First-principles data

PET-OMat-S+D3(BJ) (machine-learned potential) run on hexagonal SrNiO3 (space group P63/mmc), +1.5% uniaxial strain along [1-100] finished: strain-induced change in total energy = 1.312 meV/atom, axial stress under uniaxial loading (tensile positive) = 2.340 GPa
r2SCAN run on Co3U2Si (space group P63/mmc, #194), (0001) in-plane biaxial strain of +3.6%, no out-of-plane cell relaxation (remark: doubtful) finished: strain-induced change in total energy = 39.82 meV/atom, average in-plane normal stress (+ tensile, − compressive) = 11.57 GPa